## adsorbate-free Si(001)-(2x1), band of the rock of CH3 bonded to Ge (mixed with the scissor of GeH2 bonded to C and Si; the lower in wavenumber of 2 such; one mode per cell) at the reacting site after the step GeH3CH3(g) → GeH2CH3* + H* (at the two atoms of one dimer (bare Si and bare Si)), cell area 2.4 nm²
DFT-PBEsol results
remark: not checked against measurements; the product may have lower forms
surface-normal component of the infrared intensity per cell: 56 km/mol

## α-cristobalite SiO2(101) with 4.9 single silanols per nm², band of the O-H stretch of OH bonded to Si (one mode per cell) at the reacting site after the step In-O-H* + HfCl4 → In-O-HfCl3* + HCl (earlier: InMe3 binds at O-H and loses Me as CH4, then H2O replaces the grafted group's Me with OH, releasing CH4 (twice)), 1.6 nm² cell
rev-vdW-DF2 results
remark: not checked against measurements; the product may have lower forms
surface-normal component of the infrared intensity per cell: 12 km/mol

## amorphous InGaZnO4 with 6.9 OH per nm², band of the Ga-O stretch of OH bonded to Ga (one mode per cell) at the reacting site before the step O-H* + O-SiH3* → (O)2SiH2* + H2 (earlier: SiH3(NiPr2) binds at O-H and loses NiPr2 as HNiPr2), 1.2 nm² cell
r2SCAN+rVV10 results
remark: not checked against measurements; one small patch, and a learned potential made the glass
surface-normal component of the infrared intensity per cell: 15 km/mol

## Ru(0001) surface with a (2×2) overlayer of O in hcp hollows at 0.25 ML coverage, band of the C-C stretch of CH bonded to two C and Ru (mixed with the bend of CH bonded to two C and Ru; the highest in wavenumber of 4 such; 2 modes per cell) at the reacting site after the step RuCp2 → Ru(C5H5)* + C5H5*, cell area 1.0 nm²
rev-vdW-DF2 results
remark: not checked against measurements; another conformer than in r2SCAN+rVV10; the product may have lower forms
surface-normal component of the infrared intensity per cell: 0.2 km/mol

## β-Si₃N₄(0001) (NH₂: 6.0 nm⁻², NH: 6.0 nm⁻²), band of the Si-N stretch of NH bonded to Ru and Si (one mode per cell) at the reacting site after the step N-H* + Ru(EtCp)(dmpd) → N-Ru(EtCp)* + Hdmpd (dmpd = 2,4-dimethylpentadienyl), cell area 1.5 nm²
rev-vdW-DF2 results
remark: not checked against measurements; the product may have lower forms
surface-normal component of the infrared intensity per cell: 43 km/mol